First-principles data

We ran rev-vdW-DF2 on an ordered monolayer of the alcohol C4H10O (R-OH → RO* + H*, R = butyl, H* on a surface anion) on hexagonal La2O3, clean (0001) surface (areal density 2.99 nm⁻², 2-molecule supercell) (remark: this kind of calculation missed its lab check; such changes were mostly too negative; includes a rearrangement of the surface) and found that its work function shift ΔΦ on coating (vacuum-level step, excluding band bending) is -1.09 eV. When an ordered monolayer of the carboxylic acid C5H10O2 (R-COOH → RCOO* + ½ H2, R = butyl) on clean ruthenium (10-10) surface (areal density 4.36 nm⁻², 1-molecule supercell) is calculated with r2SCAN+rVV10 on rev-vdW-DF2 geometries (remark: this kind of calculation missed its lab check; such changes were mostly too negative), the coating-induced work function change is -1.44 eV. When an ordered monolayer of the sulfonic acid C4H10O3S (R-SO3H → RSO3* + ½ H2, R = butyl) on clean copper (100) surface (areal density 4.51 nm⁻², 2-molecule supercell) is calculated with optB88-vdW on rev-vdW-DF2 geometries (remark: this kind of calculation missed its lab check; such changes were mostly too negative; noisy by about 0.05 eV), the coating-induced work function change is -1.16 eV. We ran r2SCAN+rVV10 on rev-vdW-DF2 geometries on an ordered monolayer of the sulfonic acid C10H5F17O3S (R-SO3H → RSO3* + H*, R = 1H,1H,2H,2H-perfluorodecyl, H* on a surface anion) on bare monoclinic HfO2(001) substrate (areal density 3.79 nm⁻², 1-molecule supercell) (remark: this kind of calculation missed its lab check; such changes were mostly too negative; the surface may rebuild to a lower form) and found that its work function shift ΔΦ on coating (vacuum-level step, excluding band bending) is 0.28 eV. We ran optB88-vdW on rev-vdW-DF2 geometries on an ordered monolayer of the phosphonic acid C4H11O3P (R-PO(OH)2 → RPO3* + H2, R = butyl) on clean platinum (111) surface (areal density 4.28 nm⁻², 2-molecule supercell) (remark: this kind of calculation missed its lab check; such changes were mostly too negative; noisy by about 0.05 eV) and found that its coating-induced work function change is -1.53 eV. We ran optB88-vdW on rev-vdW-DF2 geometries on an ordered monolayer of the phosphonic acid C2H7O3P (R-PO(OH)2 → RPO3H* + H*, R = ethyl, H* on a surface anion) on pristine AlN(10-10) (areal density 4.32 nm⁻², 2-molecule supercell) (remark: this kind of calculation missed its lab check; such changes were mostly too negative; protons moved, so the layer isn't quite the equation's product; the molecules pull a cation off the surface, and may etch it) and found that its work function shift ΔΦ on coating (vacuum-level step, excluding band bending) is -0.69 eV. When an ordered monolayer of the amine C4H11N (R-NH2 → RNH2*, R = butyl) on pristine ZrN(100) (areal density 3.18 nm⁻², 1-molecule supercell) is calculated with optB88-vdW on rev-vdW-DF2 geometries (remark: this kind of calculation missed its lab check; such changes were mostly too negative; noisy by about 0.05 eV; its size may be too small, as electrons can leak through the layer), the coating-induced work function change is -1.04 eV. We ran rev-vdW-DF2 on an ordered monolayer of the alkyne C6H10 (R-C≡CH → RCC* + ½ H2, R = butyl) on clean iridium (111) surface (areal density 4.49 nm⁻², 2-molecule supercell) (remark: this kind of calculation missed its lab check; such changes were mostly too negative) and found that its coating-induced work function change is -2.26 eV.